formula	space group	system	theory	remark	result
Mg4MnSTe4	I-4	(100) surface, 14.7 Å film	DFT (PBEsol)	-	net magnetic moment μ 0.50 μB per atom
HfRhCuZn(110) surface	F$\bar{4}$3m, no. 216	slab thickness = 4.4 Å	SOGGA	-	E$_{vac}$ − E$_F$ 3.98 eV
MnPtSe$_4$	C2/m, no. 12	vanadium at the Mn position, on 1 of 6 sublattice sites	r²SCAN+rVV10	not the ground state; doubtful: the moment doesn't fit the electron count, so bands are partly filled on this k-mesh	total magnetic moment per cell 16.74 μ_B; largest single-site spin moment (m$_{max}$) 3.437 μ_B
Ag$_3$Al$_4$	R3m, no. 160	Hg at the Al position (Hg$_\text{Al}$) (site 4 of 4), on 1 of 16 sublattice sites	r2SCAN meta-GGA	-	cell length a 2.945 Å; lattice parameter c 46.62 Å; average distance from the impurity site to the 12 nearest atoms 2.902 Å; volume change per atom 1.403 %
LaFeCoB$_2$	I$\bar{4}$m2, no. 119	-	DFT (PBEsol)	-	volume per atom 13.0 Å3/atom
Ba$_4$La$_4$SbAs$_3$	Amm2, no. 38	-	DFT (PBEsol)	doubtful: it relaxed to a cell whose proportions differ from the given one's by over 8%	speed of sound (longitudinal, polycrystalline) 3.118 km s⁻¹; polycrystalline shear wave velocity 1.640 km s⁻¹; Debye temperature from elastic constants 170.2 K
Na$_2$GeHfSe$_4$	P2/m, no. 10	neutral Na-site vacancy (V$_\text{Na}$) (site 2 of 2), cell size N$_{atoms}$ = 32	HSE06 hybrid DFT	-	calculated maximum gap around the Fermi energy 0.951 eV; calculated ε(lowest unoccupied) − ε(highest occupied) 0.000 eV
Ti3SnO8	P2	P substituting for O (site 2 of 4), 1 in 16	r2SCAN meta-GGA	-	substitution energy E$_{sub}$ 7.05 eV